DFT results

Calculations on the gas-phase reaction Ta(OEt)5 + H2S → Ta(OEt)4(SH) + EtOH with transition-state theory on r²SCAN-D4//PBE0-D3(BJ) (remark: not checked against measurements; the saddle lies below the separated products; the barrier from the reactants' complex may be much higher) yield a log10(k′/s⁻¹), with k′ the pseudo-first-order rate constant at 100 Pa co-reactant and 200 °C of 1.1, a log10(k′/s⁻¹), with k′ the pseudo-first-order rate constant at 100 Pa co-reactant and 300 °C of 1.2 and a log10(k′/s⁻¹), with k′ the pseudo-first-order rate constant at 100 Pa co-reactant and 400 °C of 1.3. Calculations on the gas-phase reaction HfI4 + H2O → HfI3(OH) + HI with transition-state theory on r²SCAN-D4//PBE0-D3(BJ) (remark: not checked against measurements; the barrier from the reactants' complex may be much higher) yield a log10(k′/s⁻¹), with k′ the pseudo-first-order rate constant at 100 Pa co-reactant and 200 °C of 2.0, a log10(k′/s⁻¹), with k′ the pseudo-first-order rate constant at 100 Pa co-reactant and 300 °C of 2.3 and a log10(k′/s⁻¹), with k′ the pseudo-first-order rate constant at 100 Pa co-reactant and 400 °C of 2.5. Calculations on the gas-phase reaction BMe3 + H2S → BMe2(SH) + CH4 with transition-state theory on CCSD(T)//PBE0-D3(BJ) (remark: not checked against measurements; the barrier from the reactants' complex may be much higher) yield a log10(k′/s⁻¹), with k′ the pseudo-first-order rate constant at 100 Pa co-reactant and 200 °C of -8.8, a log10(k′/s⁻¹), with k′ the pseudo-first-order rate constant at 100 Pa co-reactant and 300 °C of -6.8 and a log10(k′/s⁻¹), with k′ the pseudo-first-order rate constant at 100 Pa co-reactant and 400 °C of -5.4. Calculations on the gas-phase reaction SrCp2 + NH3 → SrCp(NH2) + CpH with transition-state theory on ωB97M(2)//ωB97M-V (remark: not checked against measurements; the saddle lies below the separated products; the barrier from the reactants' complex may be much higher) yield a log10(k′/s⁻¹), with k′ the pseudo-first-order rate constant at 100 Pa co-reactant and 200 °C of -9.3, a log10(k′/s⁻¹), with k′ the pseudo-first-order rate constant at 100 Pa co-reactant and 300 °C of -6.2 and a log10(k′/s⁻¹), with k′ the pseudo-first-order rate constant at 100 Pa co-reactant and 400 °C of -4.7.